diamond (carbon), substitutional silver dopant, charge +1, spin 1, about C3v symmetry, nucleus: C with 4 C at 1.48 to 1.56 Å, 1.48 Å from the atom with the most spin, mean of 6 alike / HSE06 / A(¹³C) principal value (smallest in magnitude): -6.06 MHz / ¹³C hyperfine tensor eigenvalue with the second-largest absolute value: -7.93 MHz / ¹³C hyperfine tensor eigenvalue with the largest absolute value: -9.22 MHz / part of the ¹³C hyperfine constant a$_{iso}$ due to core-electron spin polarization: 0.44 MHz